Simulation summary

Q: What does TASK give for interstitial O near the SiO2/4H-SiC interfaces on both polar faces (SiO2/4H-SiC interface 2 (C face, (000-1)), 4.9 Å into the 4H-SiC, bonded to 1 C and 2 Si for q = +2, to 3 Si for q = -2) (remark: one site in one model; shallow levels aren't counted)?
A: The stable charge with the Fermi level at the VBM of 4H-SiC is 0.00 e and the stable charge with the Fermi level at the CBM of 4H-SiC is -2 e.